Calculations on a single Ir adatom on Si(100)-(2×1), with one Cl on each dimer atom with r²SCAN+rVV10 (remark: the adatom is metastable, as it's lower once it enters or rearranges the surface; it lies within the top layers, so is no ordinary adatom) yield a nearest-neighbour distance to Si at the preferred adsorption site of 2.32 Å, an adatom z coordinate at its ground-state site, with the clean surface's topmost atom at z = 0 of -2.28 Å, a Bader partial charge at the energetically preferred site of -1.80 e and an absolute value of the Hirshfeld-projected spin moment on the adatom, most stable site of 0.26 μ_B.